Computed values

Task: estimate the PBEsol on r2SCAN+rVV10 geometries result for perovskite SrZrO3 with 1 Y for Zr and 1 F for O in 8 formula units (lowest arrangement found, stress-free, space group P1, pseudocubic axes a ≤ b ≤ c) (remark: not checked against measurements).
Answer: mean Y Born charge Z* parallel to a 3.68 e, average Z*bb(Y) 4.51 e, avg. Y Born effective charge (BEC, cc component) 4.59 e, mean O Born charge Z* parallel to a -2.65 e, average Z*bb(O) -2.78 e and avg. O Born effective charge (BEC, cc component) -2.78 e

Q: What does PBEsol on r2SCAN+rVV10 geometries give for BaTiO3 in the perovskite structure with 1 H_i and 1 Ti-site Y per 8 f.u. (lowest arrangement found, stress-free, space group P1, pseudocubic axes a ≤ b ≤ c) (remark: not checked against measurements)?
A: The mean Y Born charge Z* parallel to a is 4.80 e, the average Z*bb(Y) is 4.99 e, the avg. Y Born effective charge (BEC, cc component) is 4.93 e, the mean O Born charge Z* parallel to a is -2.85 e, the average Z*bb(O) is -2.80 e and the avg. O Born effective charge (BEC, cc component) is -2.67 e.